{"formula": "hexagonal Au₂CuSc₃Zn₃(101̄0) surface", "sg": "P6̄2m, #189", "case": "18.2 Å film", "xc": "hybrid DFT (HSE06)", "theoretical band gap [eV]": 0.0}
{"formula": "monoclinic Ag₂F₈Rh(100) surface", "sg": "C2/m, #12", "case": "14.5 Å film", "xc": "hybrid DFT (HSE06)", "theoretical band gap [eV]": 0.0}